Computed values

gaseous Ca(OH)2, name: dihydroxocalcium by ωB97M-V//ωB97X-D3(BJ) -> contribution of oxygen 2p atomic orbitals to the molecular orbital that loses an electron on vertical ionization 98 %, root-mean-square orbital radius r_rms of the electron removed by vertical ionization 2.2 Å
gaseous Mn(OAc)2, name: bis(acetato)manganese by ωB97M-V//ωB97X-D3(BJ) -> contribution of oxygen 2p atomic orbitals to the molecular orbital that loses an electron on vertical ionization 63 %, contribution of manganese 3d atomic orbitals to the molecular orbital that loses an electron on vertical ionization 32 %, root-mean-square orbital radius r_rms of the electron removed by vertical ionization 1.6 Å
gaseous SiCl3(O2CH), name: trichloro(formato)silane by ωB97M-V//ωB97X-D3(BJ) -> contribution of oxygen 2p atomic orbitals to the molecular orbital that loses an electron on vertical ionization 79 %, contribution of chlorine 3p atomic orbitals to the molecular orbital that loses an electron on vertical ionization 10 %, contribution of hydrogen 1s atomic orbitals to the molecular orbital that loses an electron on vertical ionization 8 %, root-mean-square orbital radius r_rms of the electron removed by vertical ionization 1.6 Å
gaseous OCH2CF3, name: 2,2,2-trifluoroethoxyl radical by ωB97M-V//ωB97X-D3(BJ) -> contribution of oxygen 2p atomic orbitals to the molecular orbital that loses an electron on vertical ionization 72 %, contribution of carbon 2p atomic orbitals to the molecular orbital that loses an electron on vertical ionization 9 %, contribution of fluorine 2p atomic orbitals to the molecular orbital that loses an electron on vertical ionization 8 %, contribution of hydrogen 1s atomic orbitals to the molecular orbital that loses an electron on vertical ionization 6 %, root-mean-square orbital radius r_rms of the electron removed by vertical ionization 1.4 Å
gaseous SnMe(OH)3, name: trihydroxo(methyl)tin by ωB97M-V//ωB97X-D3(BJ) -> contribution of oxygen 2p atomic orbitals to the molecular orbital that loses an electron on vertical ionization 67 %, contribution of carbon 2p atomic orbitals to the molecular orbital that loses an electron on vertical ionization 25 %, root-mean-square orbital radius r_rms of the electron removed by vertical ionization 2.1 Å
gaseous Zr(OEt)4, name: tetraethoxozirconium by ωB97M-V//ωB97X-D3(BJ) -> contribution of oxygen 2p atomic orbitals to the molecular orbital that loses an electron on vertical ionization 75 %, contribution of hydrogen 1s atomic orbitals to the molecular orbital that loses an electron on vertical ionization 15 %, contribution of carbon 2p atomic orbitals to the molecular orbital that loses an electron on vertical ionization 8 %, root-mean-square orbital radius r_rms of the electron removed by vertical ionization 2.4 Å
gaseous Mg(OAc)2, name: bis(acetato)magnesium by ωB97M-V//ωB97X-D3(BJ) -> contribution of oxygen 2p atomic orbitals to the molecular orbital that loses an electron on vertical ionization 96 %, root-mean-square orbital radius r_rms of the electron removed by vertical ionization 2.3 Å
gaseous Pt(OH)2, name: dihydroxoplatinum by ωB97M-V//ωB97X-D3(BJ) (remark: a ground state's spin is unsure; spin-contaminated) -> contribution of oxygen 2p atomic orbitals to the molecular orbital that loses an electron on vertical ionization 56 %, contribution of platinum 5d atomic orbitals to the molecular orbital that loses an electron on vertical ionization 43 %, root-mean-square orbital radius r_rms of the electron removed by vertical ionization 1.5 Å
gaseous Si(OH)2(OEt), name: ethoxodihydroxosilicon by ωB97M-V//ωB97X-D3(BJ) -> contribution of oxygen 2p atomic orbitals to the molecular orbital that loses an electron on vertical ionization 30 %, contribution of silicon 3s atomic orbitals to the molecular orbital that loses an electron on vertical ionization 30 %, contribution of silicon 3p atomic orbitals to the molecular orbital that loses an electron on vertical ionization 29 %, share of the vertical-ionization hole orbital not accounted for by the isolated atoms' occupied shells 7 %, root-mean-square orbital radius r_rms of the electron removed by vertical ionization 1.6 Å
gaseous SnO(OH), name: hydroxooxotin by ωB97M-V//ωB97X-D3(BJ) -> contribution of oxygen 2p atomic orbitals to the molecular orbital that loses an electron on vertical ionization 43 %, contribution of tin 5s atomic orbitals to the molecular orbital that loses an electron on vertical ionization 30 %, contribution of tin 5p atomic orbitals to the molecular orbital that loses an electron on vertical ionization 23 %, root-mean-square orbital radius r_rms of the electron removed by vertical ionization 1.8 Å
gaseous WO2Br2, name: dibromodioxotungsten by ωB97M-V//ωB97X-D3(BJ) -> contribution of oxygen 2p atomic orbitals to the molecular orbital that loses an electron on vertical ionization 92 %, contribution of bromine 4p atomic orbitals to the molecular orbital that loses an electron on vertical ionization 7 %, root-mean-square orbital radius r_rms of the electron removed by vertical ionization 1.7 Å
gaseous NO2, name: nitrogen dioxide by ωB97M-V//ωB97X-D3(BJ) -> contribution of oxygen 2p atomic orbitals to the molecular orbital that loses an electron on vertical ionization 61 %, contribution of nitrogen 2p atomic orbitals to the molecular orbital that loses an electron on vertical ionization 23 %, contribution of nitrogen 2s atomic orbitals to the molecular orbital that loses an electron on vertical ionization 12 %, root-mean-square orbital radius r_rms of the electron removed by vertical ionization 1.2 Å